DFT results

reduced-density amorphous InGaZnO4 (ρ = 5.53 g cm⁻³), Ga atom (bonded to 4 O at 1.83 to 1.86 Å), defect-free, quenched sample 1 by r²SCAN with semicore states (remark: such values missed their lab check; a learned potential made the glass) → C_Q (e²qQ/h) of ⁷¹Ga 13.9 MHz